Formula & Symmetry & Case & Theory & Conduction band minimum below the vacuum level [eV] \\
\hline
(001) ordered Na$_2$Zn$_{0.5}$Cd$_{0.5}$S$_2$ surface & I222 & 10.9 Å film & LDA & 3.0 \\
(11-20) Cd$_2$HgS$_2$Se surface & P3m1 & 8.5 Å film & HSE06@PBE & 4.4 \\
MgCd2SeTe2 & P3m1 & (11-20) surface, 4.5 Å film & HSE06@PBE & 3.1 \\
BiSbSe$_2$Te & R3m & sheet, 1 layer & HSE06@PBE & 4.5 \\
(110) ordered Ge$_{0.5}$Si$_{0.5}$O$_2$ surface & C222$_1$ & 10.0 Å film & PBEsol & 4.3 \\
(100) ordered Sc$_{0.75}$In$_{0.25}$N surface & I4/mmm & 4.5 Å film & AM05 & 2.2 \\
SrCaTi2O6 & I-42m & (100) surface, 5.5 Å film & r²SCAN & 2.2 \\
(11-20) Sn$_2$CGe surface & R3m & 3.9 Å film & LDA & 4.3 \\